* tetragonal ordered Mg₀.₅Zn₀.₅Se in P-4m2, Al at an interstitial site (Alᵢ), ordered alloy, under the most favorable growth conditions for the defect, Δμ_Al = -0.1 eV relative to the elemental phase: r2SCAN+rVV10 with HSE06 band edges (remark: a lower state may be missing; not checked against measurements) formation energy with Fermi level at valence band top (charge +1) 1.25 eV, formation energy with Fermi level at valence band top (charge 0) 3.66 eV, formation energy with Fermi level at valence band top (charge -1) 6.41 eV, formation energy with Fermi level at valence band top (charge -2) 9.70 eV, formation energy with Fermi level at valence band top (charge -3) 13.28 eV
* p(2×1)-O/Mo(110) (0.5 ML, threefold hollow), O atom (bonded to C and Si; one of 2 alike) of intact adsorbed Si(OEt)4, θ = 0.89 nm⁻²: r2SCAN+rVV10 (remark: at best metastable, as a reacted form is lower) bond length O-C 1.44 Å, bond length O-Si 1.61 Å, height above the adsorbate-free surface's top heavy atom 3.3 Å
* cubic Y2O3 in Ia-3, Al on Y's site next to Al on Y's site, in its lowest form at each charge: HSE06 hybrid DFT (remark: not checked against measurements) change in formation energy at a hydrostatic volume change of -1.5% (charge 0) -365 meV, change in formation energy at a hydrostatic volume change of +1.5% (charge 0) 340 meV, change in formation energy at -2% biaxial strain in the (001) plane in the most favourable orientation (charge 0) -698 meV, change in formation energy at +2% biaxial strain in the (001) plane in the most favourable orientation (charge 0) 318 meV, change in formation energy at -1% strain under uniaxial stress along [110] in the most favourable orientation (charge 0) -195 meV, change in formation energy at +1% strain under uniaxial stress along [110] in the most favourable orientation (charge 0) 27 meV
* Si–N bond cleavage by aqueous HF₂⁻ in the silicon nitride cluster model Si(OH)₃-NH₂, associative attack at 1 molar etchant, with 2 more water molecules included explicitly: DLPNO-CCSD(T)/CBS//B3LYP-D4 plus ωB97M-V/SMD solvation (remark: this method missed its lab check) Gibbs energy of the reactant complex relative to the separated reactants (25 °C) 19.9 kJ/mol, Gibbs energy of the first transition state relative to the separated reactants (Si-F forms, 25 °C) 46.7 kJ/mol, Gibbs energy of the intermediate relative to the separated reactants (adduct, 25 °C) -25.7 kJ/mol, Gibbs energy of the second transition state relative to the separated reactants (Si-N breaks, 25 °C) -11.3 kJ/mol, Gibbs energy of the product complex relative to the separated reactants (25 °C) -36.3 kJ/mol
* inverse spinel zinc orthostannate in P4₁22, Ni on the Zn site (Ni_Zn), Wyckoff 4a site, 6-fold coordinated by O, mean neighbour distance 2.13 Å: HSE06 hybrid DFT distance from the Ni atom to its nearest neighbour, O (charge +2) 1.89 Å, displacement of the Ni atom from the lattice site (charge +2) 0.13 Å, distance from the Ni atom to its nearest neighbour, O (charge +1) 1.91 Å, displacement of the Ni atom from the lattice site (charge +1) 0.11 Å, distance from the Ni atom to its nearest neighbour, O (charge 0) 2.06 Å, displacement of the Ni atom from the lattice site (charge 0) 0.08 Å
* a 4-atom Bi cluster on a free monolayer of MoS2, with one top S in 16 missing, lowest form found, unreacted with the surface: HSE06+D3(BJ)//r2SCAN+rVV10 (remark: the same calculation in r2SCAN+rVV10 missed its lab check; each separated part has a vacancy of its own) binding energy per atom against isolated adatoms (positive if bound) -0.99 eV, energy to split into adsorbed clusters of 2 and 2 atoms 0.74 eV
* reduced-density amorphous InGaZnO₄ (ρ = 4.75 g cm⁻³), Ga atom (neighbours O at 1.84, 1.86 and 2.16 Å; nearest metal Zn at 2.99 Å; 2.95 Å from the defect) with the most spin in its sphere at an O vacancy with one H 3.6 Å away (charge 0; as H on metal; the missing O was bonded to 1 In, 2 Ga and 1 Zn; the metals nearest to the vacant site are Ga at 1.8 Å, Zn at 2.7 Å, Ga at 3.0 Å, Ga at 3.4 Å and Ga at 3.7 Å): LAK on r2SCAN geometries (remark: not checked against measurements; a learned potential made the glass; the isotropic part lacks core polarization; this form is never the stable one in HSE06) isotropic ⁶⁹Ga hyperfine coupling 4351 MHz, principal ⁶⁹Ga hyperfine value (smallest in size) 4275 MHz, principal ⁶⁹Ga hyperfine value (middle in size) 4277 MHz, principal ⁶⁹Ga hyperfine value (largest in size) 4501 MHz
* TiN(001)/a-SiO₂/TiN(001) (+1.7 O/nm²), N atom (bonded to 5 Ti at 2.04 to 2.11 Å; 2.1 Å from the defect's centre; 2.2 Å into the electrode from the electrode's outer plane) at a Ti vacancy (in the electrode's outer plane) in a stack: LAK ΔSCF on r2SCAN geometries (remark: atoms' shifts narrowly missed their lab check; one small model of the interface) core-level N 1s binding-energy shift (relative to the same atom without the defect) -0.75 eV
* α-cristobalite SiO2(101) with 4.9 single silanols per nm², band of the bend of CH bonded to two C and Ru (mixed with the Si-O stretch of OH bonded to Ru and Si; the 5th highest in wavenumber of 5 such; 6 modes per cell) at the reacting site after the step O-H* + RuCp2 → O-Ru(C5H5)* + CpH, 1.6 nm² cell: DFT (PBEsol) (remark: not checked against measurements; the product may have lower forms; rough, from few k-points) infrared intensity (per cell, summed over both in-plane directions) 180 km/mol
* CH₂CHNCH₂(ads) → CH₂NCHCH(ads) + H(ads) on Al-terminated Ni₂Al₃(10-11): r2SCAN+rVV10//rev-vdW-DF2 (remark: the same calculation in rev-vdW-DF2 missed its lab check) activation barrier from the adsorbed reactant 1.48 eV, energy of the transition state relative to the gas-phase reactant -2.00 eV
* dissociation step *CHOH → *CH + *OH on the (110) facet of RuAl terminated by both Al and Ru: rev-vdW-DF2 (remark: not checked against measurements) reaction energy (each species adsorbed separately) -1.14 eV
* gaseous TiCl2(dmae), name: dichloro(2-dimethylaminoethoxo)titanium: ωB97M-V//ωB97X-D3(BJ) (remark: not checked against measurements) adiabatic electron affinity 0.86 eV